1. ordered Cd0.5Hg0.5S0.5Te0.5 [R3m], under biaxial strain of -3.6% in the (10-10) plane: HISS volume 28.6 Å³/atom
2. Ti4C2SbP [P-6m2]: PET-OMAD-S (machine-learned potential) volume 13.3 Å³/atom
3. BaCaZnS3 [Cmcm]: PBEsol volume 23.6 Å³/atom
4. Cd3Zn2S4Se [R3m]: Stillinger-Weber (force field) volume 23.1 Å³/atom
5. MnCr7 [I4/mmm]: r2SCAN+rVV10 (remark: doubtful) volume 12.9 Å³/atom
6. TaVPd2Al2 [P-4m2]: LDA volume 16.7 Å³/atom
7. BaTa2P2 [I4/mmm]: SOGGA11 volume 22.7 Å³/atom
8. Y6InBiO2 [Fm-3m]: AM05 volume 21.3 Å³/atom